HSE gives interstitial fluorine in amorphous indium gallium oxide (In:Ga = 3:1) (site where it relaxes to a fluoride ion in the -1 charge state, F coordinated to Ga (1.98 Å) and In (2.24 Å), Fermi level at the CBM, relative to ½F2) (remark: a learned potential made the glass; not checked against measurements; one site in one model; includes a lasting rearrangement of the glass) an E_form, charge state -1 of -2.60 eV.
rev-vdW-DF2//r²SCAN+rVV10 predicts that the reaction OH(surface) + HF(g) → F(surface) + H2O(g) on one-OH-one-H-per-dimer Ge(100)-(2×1) with all OH on the same side of the row, after 0.8 nm⁻² of the OH is displaced by F (1.28 nm² supercell) (remark: r2SCAN+rVV10 missed its lab check on metals) has a mean reaction energy between zero coverage and this coverage of -0.28 eV.
transition-state theory on rev-vdW-DF2//r²SCAN+rVV10 predicts that the etch step (*O)3Si(OSi(CH3)3) + HF(g) + HF(g) → (*O)2SiF(OSi(CH3)3) + *OH + HF(g) (HF breaking the Si-O back bond, with a second HF as the proton's relay) on TMS-functionalized amorphous SiO2 with 2.1 O-TMS groups/nm² and 2.1 OH groups/nm² (initial d(Si-O) = 1.60, 1.60, 1.66, 1.66 Å at the reacting Si, 1.66 Å bond broken, cell area 1.45 nm²) (remark: r2SCAN+rVV10 missed its lab check on barriers; one patch of a glass that a learned potential made; one site of one small amorphous model; the reference surface relaxed to a lower form) has a log₁₀[k(25 °C)/s⁻¹] for reaction from the adsorbed complex of -1.3, a log₁₀[k(250 °C)/s⁻¹] for reaction from the adsorbed complex of 3.9 and a log₁₀[k(600 °C)/s⁻¹] for reaction from the adsorbed complex of 6.7.
LAK on r²SCAN+rVV10 geometries gives arsenic-doped 2H-MoTe2 (P63/mmc) at a doping concentration of 1.6×10²¹ cm⁻³ (6.25% of Te sites) (bulk layered material, ordered neutral dopants, lattice constants fixed at pristine r2SCAN+rVV10 values, SOC neglected) (remark: not checked against measurements; its carriers are neither clearly free nor bound) a ΔEC on doping (host-core aligned) of 0.076 eV, a CBM spectral weight of 93 % and an As contribution to the conduction band minimum of 0.5 %.
ωB97M-V/SMD//B3LYP-D4 gives the aqueous oxidation of the SiF-Si back bond at a corner site of an H-capped Si10 cluster modelling silicon (111), by ClO⁻ (with 3 extra water molecules treated explicitly, 1 mol L⁻¹ etchant, oxidation via a multistep mechanism) (remark: this method missed its lab check; the vibrations don't confirm a saddle) an electronic energy of transition state 1 (silicon–oxygen bond formation) referenced to the infinitely separated reactants of -26.6 kJ mol⁻¹.
RPBE gives an individual V atom on the (110) surface of W (remark: the same calculation in r2SCAN+rVV10 missed its lab check on metal adatoms; functionals disagree on its spin) an adatom adsorption energy, E_ads = E(slab+atom) − E(slab) − E(atom) of -4.502 eV.
harmonic transition-state theory on RPBE//rev-vdW-DF2 predicts that the elementary reaction SiH3Cl* → SiH3* + Cl* on the Si-terminated (111) surface of C54-phase TiSi2 at a preadsorbed F coverage of 15.4 nm⁻² (supercell area of 1.36 nm²) (remark: the layer has a lower arrangement that the search missed; the barrier may be too high, as the path starts above the reactants' lowest state; the surface itself rearranges; counts from the reactant's rearranged layer; the top may be too high, as its layer is in a higher form than the reactant's; may include a further rebuilding of the surface) has a log10 of the reactive sticking probability at 300 °C, assuming no blocking by the layer of -31.1.
r²SCAN with a full core hole predicts that a random O atom in indium zinc oxide (amorphous, 1 In per 1 Zn) (non-defective) (remark: such values missed their lab check; a learned potential made the glass) has a mean O K-edge onset energy of the 13 sites coordinated by 3 In and 1 Zn (at a cross section of 0.25 Mb, 1 eV broadening, aligned to the experimental ZnO peak) of 531.57 eV, an O K-edge XAS onset energy averaged over the 6 sites coordinated by 4 In (at a cross section of 0.25 Mb, broadened by 1 eV, aligned to the experimental ZnO peak) of 531.35 eV, a mean O K-edge onset energy of the 8 sites coordinated by 1 In and 3 Zn (at a cross section of 0.25 Mb, 1 eV broadening, aligned to the experimental ZnO peak) of 532.03 eV, a center of gravity of the O K-edge absorption from 528 to 548 eV (mean of 56 sites, 1 eV broadening, energy scale calibrated to the measured ZnO peak) of 538.30 eV, a center of gravity of the O K-edge absorption spectrum between 528 and 548 eV (broadened by 1 eV, calibrated against the measured peak of ZnO, lowest of 56 sites) of 537.48 eV and an O K-edge absorption centroid (528–548 eV, 1 eV broadening, calibrated to the measured ZnO peak, maximum over 56 sites) of 538.76 eV.
PBEsol on HSE06 geometries gives an iron substitutional on silicon in β-SiC (3C polytype, charge 0, spin 2, about C3v symmetry, nucleus: C with 4 Si at 1.88 to 1.89 Å, 4.75 Å from the atom with the most spin, mean of 3 alike) (remark: may be spin-contaminated) an isotropic ¹³C hyperfine coupling constant of 1.73 MHz, an anisotropic ¹³C HFC A_aniso (A∥ = A_iso + 2A_aniso) of 0.33 MHz and a spin-up minus spin-down electron count in the atom's Voronoi cell of 0.008 electrons.
PBEsol on r²SCAN geometries predicts that vacancy-mediated iridium diffusion in NiSi2 [Fm-3m] (occupying the Ni lattice site, associated with a missing Ni atom) (remark: not checked against measurements; an upper bound; activation energies built on it missed their lab check) has a migration barrier in all three dimensions of 4.34 eV and an energy of the highest solute–vacancy exchange transition state above the lowest-energy solute–vacancy pair of 2.71 eV.
r²SCAN gives an O atom (bonded to 1 Ga and 2 Zn; 3.78 Å from the defect) at two interstitial H from a split H2 (charge 0; as one H on metal and a hydroxyl; the metals nearest to either H are Zn at 1.6 Å, Ga at 2.4 Å, Zn at 2.5 Å, Ga at 2.6 Å and Zn at 2.7 Å) in a-InGaZnO4 (low density, 5.53 g/cc) (remark: such values missed their lab check; a learned potential made the glass) a C_Q(¹⁷O) of -3.74 MHz and an electric field gradient asymmetry parameter of 0.66.
RPBE//r²SCAN+rVV10 predicts that the etch step *AlF + *O + HF(g) → *AlF-F + *O-H (HF splitting its H-F bond) on fluorinated α-Al2O3(0001) (5.1 nm⁻² terminal F, 5.1 nm⁻² bridging F) (at a site with one Al that starts bonded to O at 1.78, O at 1.80, O at 1.88, O at 1.92, O at 1.97 and F at 1.89 Å, 1.37 nm² cell) (remark: not checked against measurements) has an adsorption energy E_ads before reaction (negative = exothermic) of -0.25 eV.
HSE predicts that Sc on Si's site in Si2N2O [Cmc21] (charge +1, spin 1, about C1 symmetry, nucleus: O with 2 Si at 1.61 to 1.64 Å, 2.64 Å from the atom with the most spin) has a ¹⁷O isotropic hyperfine coupling constant of -6.11 MHz, an A_dip(¹⁷O) (A∥ = A_iso + 2A_dip) of -2.39 MHz, a ¹⁷O CQ of -5.22 MHz, an asymmetry parameter η of 0.21, a spin-up minus spin-down electron count in the atom's Voronoi cell of 0.025 electrons and a s-projected spin magnetization within the atom's PAW sphere of 0.002 electrons.
harmonic transition-state theory on rev-vdW-DF2 predicts that the surface reaction CpH_ads → Cp_ads + H_ads on Ni2Al3(10-11) with Al termination (remark: this method missed its lab check on barriers) has a log10 of the rate constant of the forward reaction in s⁻¹ at 200 °C of 6.7, a log10 of the rate constant of the forward reaction in s⁻¹ at 300 °C of 7.9, a log10 of the rate constant of the forward reaction in s⁻¹ at 400 °C of 8.8, a log10 of the reverse rate coefficient in s⁻¹ per surface site at 300 °C, for unit coverages of the reacting species of 5.2 and a log10 of the reactive sticking probability at 300 °C of 0.0.
r²SCAN with semicore states gives a Zn atom (bonded to 4 O at 1.94 to 1.97 Å) in amorphous In-Ga-Zn-O (In:Ga:Zn = 1:1:2) (non-defective cell, melt-quench realization 7) (remark: such values missed their lab check; a learned potential made the glass; the sign means little, as η is near 1) a ⁶⁷Zn quadrupolar coupling constant C_Q of 17.5 MHz.
HSE06 ΔSCF on r²SCAN+rVV10 geometries gives a C atom (in C11H19O2; bonded to 4 C; one of 2 alike) of reacted 2,2,6,6-tetramethyl-3,5-heptanedione (enol) (split into C11H19O2 (on Hf) and H (on O)) on OH-terminated m-HfO2(-111) (terminal OH: 2.3 nm⁻², bridging OH: 2.3 nm⁻²) (at a coverage of 0.57/nm²) (remark: not checked against measurements; other products may be lower) a core-level C 1s binding-energy shift (relative to C bonded to 4 C in gaseous Hthd, a mean over 2 such atoms) of -0.29 eV.